{"compound": "Mg5N2S2", "space_group": "#166", "method": "r²SCAN", "atomic volume [A^3/atom]": 14.0}
{"compound": "Na2TiO3", "space_group": "#15", "method": "r²SCAN", "ρ_calc [g/cc]": 3.60, "formation energy with respect to competing phases [meV/atom]": 6, "cohesion energy [eV atom⁻¹]": 5.22, "lab value": "Na2TiO3 (phase not stated): density = 3.19 g/cm³"}
{"compound": "Mn2F5", "space_group": "#4", "method": "r²SCAN+U+rVV10", "magnetic moment [μB/atom]": 1.29}
{"compound": "KMn2NS", "space_group": "#107", "method": "a study of an altermagnet's splitting in HSE06 (with r²SCAN+rVV10's k-mesh correction)", "average altermagnetic spin splitting (HSE06) [eV]": 0.580}
{"compound": "CsBaInBr4", "space_group": "#74", "method": "r²SCAN", "atomic volume [A^3/atom]": 49.8}
{"compound": "TiW3", "space_group": "#123", "method": "r²SCAN", "atomic volume [A^3/atom]": 15.8}
{"compound": "Fe6GaAs", "space_group": "#123", "method": "GGA-PBE", "maximum local magnetic moment [Bohr magnetons]": 2.56, "μ_0M [T]": 1.42, "absolute DOS spin polarization at E_F [%]": 17, "lowest energy among non-FM spin configurations, referenced to FM [meV per magnetic atom]": 86}
{"compound": "Fe3Pd", "space_group": "#225", "method": "r²SCAN", "magnetic moment [μB/atom]": 2.31}